{"compound": "B8 aluminum monophosphide", "system": "Ni-for-Al substitution, 1 in 18", "method": "WC", "density of states within about 0.4 eV of the Fermi level [states/eV per atom]": 0.225}
{"compound": "BiSb3Se4Te2", "space_group": "Cm", "method": "r²SCAN+D3(BJ)", "volume [Å³ per atom]": 29.4}
{"compound": "YSc5AlN7", "space_group": "Cm", "system": "neutral Sc vacancy (site 3 of 5), 42-atom cell, from the pure elements", "method": "LDA", "remark": "doubtful: it includes the strain energy of another functional's geometry", "formation energy [eV]": 10.12}
{"compound": "Mg2S4SeZn3", "space_group": "Imm2", "system": "(100) face, 7.8 Å film", "method": "BLYP", "remark": "doubtful: it includes the strain energy of another functional's geometry", "surface energy [J/m²]": 0.41}